According to r2SCAN, the (100) La2OC2N4 surface (No. 15) has an E_vac − E_VBM of 6.46 eV.
According to PBEsol, the (001) Ag2SiS3 surface (No. 14) has an E_vac − E_VBM of 5.51 eV.
According to r2SCAN+U, the (0001) V2GdK2RbO8 surface (No. 164) has an E_vac − E_VBM of 6.20 eV.
At the r2SCAN level, the (0001) Sr3As2O8 surface (No. 166) shows an E_vac − E_VBM of 4.89 eV.
According to r2SCAN+rVV10, the (110) surface of CaGe2O5 (P-1) has an E_vac − E_VBM of 6.93 eV.
At the r2SCAN+rVV10 level, the (102) surface of AgCuAl2S4 (I-42m) shows an E_vac − E_VBM of 5.74 eV.
According to r2SCAN+rVV10, the (0001) Pb9Cl2O8F16 surface (No. 148) has an E_vac − E_VBM of 8.66 eV.
At the r2SCAN+rVV10 level, the (102) surface of MgAl2SnAs4 (I-42m) shows an E_vac − E_VBM of 5.43 eV.
At the r2SCAN level, the (001) LiTiO5As surface (No. 62) shows an E_vac − E_VBM of 7.08 eV.
At the r2SCAN level, the (10-10) wurtzite InN surface shows an E_vac − E_VBM of 5.23 eV.
At the r2SCAN level, the (10-10) Ba3CoC3N3 surface (No. 176) (without spin polarization) shows an E_vac − E_VBM of 1.84 eV.
At the r2SCAN level, the (110) AlInTe2 surface (No. 140) shows an E_vac − E_VBM of 4.64 eV.
According to r2SCAN+rVV10, the (111) PbCa2O4 surface (No. 55) has an E_vac − E_VBM of 5.38 eV.
According to r2SCAN, the (001) WLaBO6 surface (No. 4) has an E_vac − E_VBM of 8.93 eV.
According to r2SCAN, the (01-12) 12R-Ru3ZrBa4O12 surface has an E_vac − E_VBM of 3.10 eV.
At the r2SCAN level, the (110) AlNaP2S6 surface (No. 43) shows an E_vac − E_VBM of 5.95 eV.